{"compound": "wurtzite GaN", "system": "Ca-F pair (Ca_Ga–Fᵢ), charge state -1, total spin 1/2, approximate point group C1", "method": "PBEsol on HSE06 geometries", "net unpaired spin on all calcium atoms combined [electrons]": 0.03, "net unpaired spin on all fluorine atoms combined [electrons]": 0.05, "net unpaired spin on all gallium atoms combined [electrons]": 0.01, "net unpaired spin on all nitrogen atoms combined [electrons]": 0.92}
{"compound": "monoclinic HfO2", "space_group": "P21/c", "system": "Ca on Hf's site next to interstitial Li, charge 0, spin 1/2, about C1 symmetry", "method": "HSE06 hybrid DFT", "remark": "this charge is never the stable one", "net unpaired spin on all calcium atoms combined [electrons]": 0.01, "net unpaired spin on all hafnium atoms combined [electrons]": -0.03, "net unpaired spin on all lithium atoms combined [electrons]": 0.00, "net unpaired spin on all oxygen atoms combined [electrons]": 1.03}
{"compound": "bixbyite Y₂O₃", "system": "Ca-Hf pair (Ca_Y–Hf_Y), S = 1/2 center of charge +1 and roughly C1 symmetry, on one Y site coordinated by 6 O at 2.28 Å on average and another by 6 O at 2.28 Å on average", "method": "PBEsol on HSE06 geometries", "net unpaired spin on all calcium atoms combined [electrons]": 0.00, "net unpaired spin on all hafnium atoms combined [electrons]": 0.00, "net unpaired spin on all oxygen atoms combined [electrons]": 1.02, "net unpaired spin on all yttrium atoms combined [electrons]": -0.02}